Simulation summary

zinc-blende GaP (F-43m), W on Ga's site, in its lowest form at each charge by HSE06 (remark: not checked against measurements) → triply degenerate eigenvalue of the elastic dipole tensor (q = +1, EF = Ev, > 0 for dilatation of the crystal) 2.5 eV
aqueous conversion of [Zr(C3H2O4)2(H2O)4] (square antiprismatic, singlet, ligand bound by 4 carboxyl O) to [Zr(C3H2O4)(C3H3O4)(OH)(H2O)3] (pentagonal bipyramidal, singlet, ligand bound by 3 carboxyl O, protonated at carboxyl O), balanced by liquid water; ligand, in any protonation state: malonate by LC-ωPBE-D3(BJ)/SMD//B3LYP-D4 with no outer waters (remark: not checked against measurements) → standard Gibbs free energy change at 25 °C 9.4 kJ mol⁻¹
gaseous Al(SiH3)Cl, name: chloro(silyl)aluminium by ωB97M-V//ωB97X-D3(BJ) (remark: not checked against measurements) → first vertical ionization energy 7.51 eV, adiabatic ionization energy (AIE) 6.68 eV, vertical EA 1.44 eV, electron affinity E(optimized neutral) − E(optimized anion) 1.96 eV, VDE of the anion 2.27 eV
4H-SiC (P63mc), Co on Si's site, 4H polytype, charge -2, spin 3/2, on the hexagonal site of Si, about C3v symmetry, nucleus: C with 3 Si at 1.82 to 1.83 Å and 1 Co at 2.02 Å, 2.02 Å from the atom with the most spin, mean of 3 alike by r²SCAN on HSE06 geometries → ∫(ρ↑ − ρ↓) dV over the atom's Voronoi cell 0.083 electrons
the gas-phase dissociative electron attachment e⁻ + MoF5(SH) → MoF4(SH)⁻ + F by PBE0-D3(BJ)//ωB97X-D3(BJ) (remark: not checked against measurements) → thermodynamic threshold (T = 0 K) 0.08 eV
polar o-Hf₀.₅Zr₀.₅O₂ co-doped on the cation sublattice with Ga (3.12%) and Ta (3.12%), σ = 0, Hf₁₅Zr₁₅GaTaO₆₄ SQS (one configuration), monodomain, direction 1 = longest axis, direction 3 = +P defined from the fluorite structure by HSE06 (remark: not checked against measurements) → piezoelectric coefficient d33 -1.7 pm/V, piezoelectric coefficient d31 -6.0 pm/V, piezoelectric coefficient d32 -1.8 pm/V, piezoelectric coefficient d15 -5.0 pm/V, piezoelectric coefficient d24 7.0 pm/V, effective thin-film piezoelectric constant d33,f, clamped in plane, along c -3.67 pm/V
antipolar orthorhombic (Pbca) Hf0.5Zr0.5O2 with La on 6.25% of the cation sites and compensating vacancies on 1.56% of the O sites, clamped to the polar phase's (001) plane at +2% biaxial strain, in its own lowest orientation, one quasi-random Hf15Zr15La2O63 cell by r²SCAN+rVV10 → effective coordination number of O 3.3, mean bond distance of O to its bonded neighbours 2.156 Å
RP-structured Ca₂HfO₄, Pbca, epitaxial (001) film, biaxial strain 0%, axes a ≤ b referred to the ideal Ruddlesden-Popper cell by PBEsol on r²SCAN+rVV10 geometries (remark: this method missed its lab check) → optical dielectric constant ε_opt (E ∥ a) 4.06, high-frequency dielectric constant along b 4.06, high-frequency dielectric constant along c 4.00
bare (001) surface of the monoclinic polymorph of HfO₂, ordered monolayer of the carboxylic acid C11H5F17O2 (R-COOH → RCOO* + H*, R = 1H,1H,2H,2H-perfluorodecyl, H* on a surface anion), 3.79 molecules/nm², 1 per cell by rev-vdW-DF2 (remark: not checked against measurements; includes a rearrangement of the surface) → average reaction energy per adsorbate (uncoated surface and gas as reference, negative = favourable) -3.04 eV, monolayer formation energy per unit area from the uncoated surface and the gas (negative if favourable) -11.5 eV/nm²
Al (aluminum) (Fm-3m), uniaxial tension along [111] superimposed on a constant hydrostatic pressure of 8 GPa, other stress components relaxed, stress and strain relative to the hydrostatic state by r2SCAN (remark: past the first instability in r2SCAN) → ρv² of the slowest elastic wave at 20% elongation -1.1 GPa, ρv² of the slowest elastic wave at 22.5% elongation -4.2 GPa
the reaction Mo(PhEt)2(g) + 16 HCOOH(g) → Mo(s) + 32 CO(g) + 26 H2(g), PhEt: ethylbenzene by rev-vdW-DF2 (remark: this method missed its lab check, putting depositions too far uphill) → ΔE_elec of reaction 40.22 eV, ΔG at 200 °C with each gas at 1 bar 6.08 eV, ΔG at 300 °C with each gas at 1 bar 0.39 eV, ΔG at 400 °C with each gas at 1 bar -5.34 eV
wurtzite aluminum nitride (P6₃mc), B_Al–Vac_Al pair, charge -2, spin 1/2, about C1 symmetry, nucleus: Al with 4 N at 1.87 to 1.92 Å, 4.29 Å from the atom with the most spin by PBEsol on HSE06 geometries (remark: the isotropic part lacks core polarization) → a_iso(²⁷Al) 13.3 MHz, axial hyperfine coupling constant b of ²⁷Al with A∥ = a + 2b 2.86 MHz
an O vacancy near the interface of SiO2 on the polar faces of 4H-SiC, 2.6 Å into the amorphous SiO2 from interface 1, the Si face, (0001), of 4H-SiC against SiO2, at a site bonded to 2 Si, Fermi level at the VBM of 4H-SiC, against O2 molecules by HSE06 (remark: one site in one model; not checked against measurements) → defect formation energy in charge state 0 5.37 eV
the reaction Cu(iPr-amd)* → Cu(CH3CH(CH3)NC(CH3)NC(CH3)CH3)* + H* on Cu(111), iPr-amd: N,N'-diisopropylacetamidinate by optB88-vdW//rev-vdW-DF2 (remark: this method puts whole depositions too far uphill) → reaction energy with each species adsorbed separately -0.01 eV
gaseous SiH2(nPr), name: dihydrido(propyl)silicon by PBE0-D3(BJ)//ωB97X-D3(BJ) (remark: this method's mean absolute error is over its lab check's limit) → electron affinity E(optimized neutral) − E(optimized anion) 1.12 eV
In-Ga-Zn oxide (amorphous, 2:1:1 metal atomic ratio), In atom (neighbours O at 2.06, 2.09, 2.13, 2.23 and 2.26 Å; nearest metal Ga at 3.04 Å; 2.41 Å from the defect) at an O vacancy (charge +1; the missing O was bonded to 3 In and 1 Zn; nearest metals In at 1.9 Å, Zn at 2.2 Å, In at 2.3 Å, In at 2.4 Å and Ga at 3.3 Å) by LAK on r²SCAN geometries (remark: not checked against measurements; a learned potential made the glass; the isotropic part lacks core polarization; this form is never the stable one in HSE06) → ¹¹⁵In isotropic hyperfine coupling constant 464 MHz, principal ¹¹⁵In hyperfine coupling constant of least magnitude 433 MHz, ¹¹⁵In A-tensor principal value (middle by absolute value) 436 MHz, principal value of A(¹¹⁵In) with the largest magnitude 522 MHz